First-principles data

| formula | space group | system | method | remark | result |
|---|---|---|---|---|---|
| TiTa₂Nb₂N₅ | I4/mmm, No. 139 | - | PBEsol+SOC | doubtful | near-Fermi-level density of states (DOS, window half-width ≈ 0.2 eV) 0.465 states/eV per atom |
| HgBiS₂ | P3m1, No. 156 | - | PBE | - | near-Fermi-level density of states (DOS, window half-width ≈ 0.2 eV) 0.424 states/eV per atom; mean magnitude of the group velocity on the Fermi surface 4.282 10⁵ m/s |
| BaSrGa₄ | Pmmm, No. 47 | on the lattice of BaCaGa4 | rSCAN | - | near-Fermi-level density of states (DOS, window half-width ≈ 0.2 eV) 0.458 states/eV per atom |
| Hg2STe | P4/mmm | - | SCAN | - | near-Fermi-level density of states (DOS, window half-width ≈ 0.2 eV) 0.435 states/eV per atom; mean magnitude of the group velocity on the Fermi surface 7.330 10⁵ m/s |
| Zr₄AgCu | C2/m, No. 12 | +2.25% uniaxial strain along [010] | LDA | - | near-Fermi-level density of states (DOS, window half-width ≈ 0.2 eV) 0.673 states/eV per atom |
| CoCu2 | C2/m | - | PBE | - | near-Fermi-level density of states (DOS, window half-width ≈ 0.2 eV) 0.992 states/eV per atom; electron spin polarization in an energy window around EF -67.96 %; largest local magnetic moment (spin contribution) 1.621 μB |
| Co₂SiGe | P4/mmm, No. 123 | +2% uniaxial strain along [110], other dimensions held | r2SCAN | - | near-Fermi-level density of states (DOS, window half-width ≈ 0.2 eV) 0.209 states/eV per atom; mean magnitude of the group velocity on the Fermi surface 7.422 10⁵ m/s; electron spin polarization in an energy window around EF 26.95 %; largest local magnetic moment (spin contribution) 0.975 μB |
| KLaHfNbO₆ | F-43m, No. 216 | at 2.5 GPa | r2SCAN | - | near-Fermi-level density of states (DOS, window half-width ≈ 0.2 eV) 0.252 states/eV per atom |